SrSmFeO4(100) [Aem2, #39] was studied in r2SCAN+U (remark: may be polar), where its E_surf equals 2.0 J/m^2.

LiZr3Co3SnBi2(01-12) [P3m1, #156] (NSP calculation) was studied in r2SCAN+rVV10 (remark: may be polar), where its E_surf equals 2.0 J/m^2.

Within r2SCAN meta-GGA, PbGeTe2(21-34) [R3m, #160] is found to have an E_surf of 0.3 J/m^2.

Within r2SCAN meta-GGA, MoO2F2(10-11) [R3c, #161] is found to have an E_surf of 0.2 J/m^2.

β-MnO2(310) [P42/mnm, #136] was studied in r2SCAN meta-GGA (remark: may be polar), where its E_surf equals 1.6 J/m^2.

Within r2SCAN meta-GGA, Ca2TlIn(110) [Fm-3m, #225] is found to have an E_surf of 0.7 J/m^2.

Within DFT (PBEsol), Mg3Ni20B6(100) [Fm-3m, #225] (NSP calculation) is found to have an E_surf of 2.5 J/m^2.

The (001) surface of Zn2Sb3As [P41] was studied in r2SCAN meta-GGA, where its E_surf equals 0.3 J/m^2.

CsBaBi(001) [Pnma, #62] was studied in r2SCAN meta-GGA, where its E_surf equals 0.3 J/m^2.

Within r2SCAN meta-GGA, cubic SrTiO3(211) is found to have an E_surf of 1.2 J/m^2.

The (2-1-16) surface of Na2SnGeBr6 [R3] was studied in r2SCAN+rVV10, where its E_surf equals 0.2 J/m^2.

Within r2SCAN meta-GGA, NF3(10-10) [P63mc, #186] is found to have an E_surf of 0.0 J/m^2.